Task: estimate the DFT (PBEsol) result for a single Mo adatom on one layer of pseudomorphic Co on Ru(0001) (remark: the adatom is metastable, as it's lower once it enters or rearranges the surface; it's partly embedded in the top layer; the added element's arrangement is assumed).
Answer: minimum adatom–Co distance in the ground-state adsorption geometry 2.19 Å, had at the global-minimum site (zero at the clean surface's outermost atom) 0.95 Å, Bader charge q in the most favorable site 0.45 e and abs(μ_spin) on the adatom (Hirshfeld, lowest site) 0.33 Bohr magnetons

Q: What does DFT (PBEsol) give for an isolated Ru adatom on W(110) whose top layer contains Co at a fraction of 1/4 (remark: the added element's arrangement is assumed)?
A: The minimum adatom–Co distance in the ground-state adsorption geometry is 2.37 Å, the had at the global-minimum site (zero at the clean surface's outermost atom) is 1.52 Å, the Bader charge q in the most favorable site is -0.51 e and the abs(μ_spin) on the adatom (Hirshfeld, lowest site) is 0.13 Bohr magnetons.

Q: What does RPBE give for an isolated molybdenum adatom on the (0001) surface of cobalt subjected to 1.5% tensile biaxial strain (remark: functionals disagree on its spin)?
A: The minimum adatom–Co distance in the ground-state adsorption geometry is 2.23 Å, the had at the global-minimum site (zero at the clean surface's outermost atom) is 1.61 Å, the Bader charge q in the most favorable site is 0.36 e, the abs(μ_spin) on the adatom (Hirshfeld, lowest site) is 0.99 Bohr magnetons and the hcp versus fcc hollow energy difference, hcp minus fcc is -0.300 eV.

Task: estimate the r²SCAN+rVV10 result for a single Cu adatom on bare CoSi2(111), ending in a Si-Co-Si trilayer.
Answer: d_min(adatom–Co) at the saddle point of the lowest-energy hopping path 2.25 Å, adatom height at the transition state of the easiest hop, relative to the clean surface's outermost atom 1.47 Å, Bader charge at the transition state of the lowest-barrier hop 0.14 e and absolute Hirshfeld spin moment of the adatom at the saddle point of the easiest hop 0.00 Bohr magnetons